Compound & Symmetry & System & Method & Vacancy-induced change in total magnetic moment [μB] \\
\hline
AsSSc & Cmce & neutral Sc monovacancy & r²SCAN & 0.00 \\
Mn$_3$N$_5$Ti$_2$ & I4/mmm & neutral N monovacancy & r²SCAN & 0.26 \\
Ca$_2$FeGaO$_6$ & P2$_1$/c & neutral O monovacancy & r²SCAN+rVV10 & 0.00 \\
cubic perovskite BaFeO$_3$ & - & neutral O monovacancy & r²SCAN & 1.99 \\
Cs$_8$I$_6$Pd & I4/mmm & neutral I monovacancy & r²SCAN+rVV10 & 1 \\
Ba2BiGaO6 & Fm-3m & neutral Bi vacancy & r²SCAN & 0.00 \\
NaMn5Al4Si5O20(AsO4) & I-4c2 & neutral O vacancy & r²SCAN+U & 0.00 \\
Bi$_2$Pd$_2$PtSb & P6$_3$/mmc & neutral Pt monovacancy & r²SCAN+rVV10 & 0.00 \\